DFT-r2SCAN predicts that Ca₅MgS₆ (C2/m, no. 12) has a hole effective mass along [101] of 0.95 m_0, a b-axis hole mass mh,b of 0.96 m_0 and a hole effective mass along [101̄] of 0.99 m_0.

r²SCAN+rVV10 gives C6H6ClN (P21/c) a mh* normal to the bc plane of 2.0 m_0, a mh* along c of 22 m_0 and a b-axis hole mass mh,b of 24 m_0.

r²SCAN+rVV10 gives KScGe2Cl8 (P-1) an effective mass of holes in a direction inclined at 16° to [110] of 1.1 m_0, an effective mass of holes in a direction inclined at 20° to [011] of 4.1 m_0 and an effective mass of holes at 28° to the a-axis of 8.1 m_0.

r²SCAN+rVV10 gives CoFeS₂ (Aem2, no. 39) a b-axis hole mass mh,b of 3.2 m_0, a hole mass along the a-axis of 8.6 m_0 and a mh* along c of 27 m_0.

r²SCAN+rVV10 predicts that AgF₉O₂W₂ (P2/c, no. 13) has a hole mass along the a-axis of 28 m_0 and a b-axis hole mass mh,b of 30 m_0.

r²SCAN+rVV10 gives C8H6BrN (P-1) an effective mass of holes in a direction inclined at 5° to [111̄] of 2.1 m_0, an effective mass of holes in a direction inclined at 7° to [11̄1̄] of 15 m_0 and an effective mass of holes in a direction inclined at 2° to [101] of 44 m_0.

DFT-r2SCAN predicts that Cr₂CsO₈Rb₃ (P3̄m1, no. 164) has a valence-band hole effective mass within the ab plane of 7.3 m_0 and a mh* along c of 9.8 m_0.

r²SCAN+rVV10 gives BaSrGeS4 (P21/m) a b-axis hole mass mh,b of 0.30 m_0, a valence-band hole effective mass at an angle of 11° to the reciprocal axis a* of 3.8 m_0 and a hole eff. mass (11° from c) of 7.7 m_0.

DFT-r2SCAN predicts that BaNpO₆Tc (P312, no. 149) has a valence-band hole effective mass within the ab plane of 2.6 m_0.

DFT-r2SCAN predicts that HgO₈P₂Pu (C2/m, no. 12) has a b-axis hole mass mh,b of 0.94 m_0 and a hole mass along the a-axis of 7.2 m_0.

DFT-r2SCAN gives F₆K₂Tc (P4₂/mnm, no. 136) a valence-band hole effective mass within the ab plane of 34 m_0.

DFT-r2SCAN gives CCsO₃Rb (C2/c, no. 15) an effective mass of holes at 11° to the a-axis of 11 m_0, a b-axis hole mass mh,b of 12 m_0 and a mh at 11° to the (001) plane normal of 41 m_0.

r²SCAN+rVV10 predicts that Ac₃PuRb₃S₈ (R3̄m, no. 166) has a valence-band hole effective mass within the ab plane of 1.1 m_0 and a mh* along c of 11 m_0.

DFT-r2SCAN predicts that La₂MgO₁₂Sr₂Ti₃ (P1, no. 1) has an effective mass of holes at 5° to the a-axis of 1.6 m_0, an effective mass of holes at 5° to the b-axis of 3.0 m_0 and a mh* along c of 39 m_0.

r²SCAN+U+rVV10 predicts that V2ICl5 (P1) has an effective mass of holes at 2° to the a-axis of 6.7 m_0, a hole eff. mass (13° from c) of 14 m_0 and a mh* (13° from b*) of 19 m_0.

r²SCAN+rVV10 predicts that C14H10O2 (P-1) has an effective mass of holes in a direction inclined at 6° to [011̄] of 1.4 m_0, an effective mass of holes in a direction inclined at 13° to [011] of 6.0 m_0 and a valence-band hole effective mass at an angle of 14° to the reciprocal axis a* of 9.8 m_0.

r²SCAN+U gives MoO₆Sr₄ (C2/c, no. 15) a mh* along c of 3.5 m_0 and a b-axis hole mass mh,b of 7.7 m_0.

DFT-r2SCAN gives CaLuAgS3 (C2/m) a b-axis hole mass mh,b of 0.29 m_0, a mh* along c of 0.68 m_0 and a mh* normal to the bc plane of 17 m_0.

r²SCAN+rVV10 gives AuFr₃S₂ (R3̄c, no. 167) a valence-band hole effective mass within the ab plane of 2.1 m_0 and a mh* along c of 2.0 m_0.

DFT-r2SCAN gives CuIMnO₆ (P4₂nm, no. 102) a valence-band hole effective mass within the ab plane of 2.9 m_0 and a mh* along c of 10 m_0.

r²SCAN+U gives B₆Ba₇CrO₁₈ (P1̄, no. 2) an effective mass of holes in a direction inclined at 5° to [101] of 8.6 m_0, an effective mass of holes in a direction inclined at 7° to [011] of 16 m_0 and an effective mass of holes in a direction inclined at 12° to [110] of 28 m_0.

DFT-r2SCAN gives K₂Nb₂O₇Ra (I4/mmm, no. 139) a valence-band hole effective mass within the ab plane of 1.5 m_0.

DFT-r2SCAN predicts that YAl6Si18O2N30 (P1) has an effective mass of holes at 11° to the a-axis of 2.2 m_0 and a mh* (11° from b*) of 3.6 m_0.

r²SCAN+U gives BaNi₂O₇Sn₂ (I4/mmm, no. 139) a valence-band hole effective mass within the ab plane of 1.7 m_0 and a mh* along c of 34 m_0.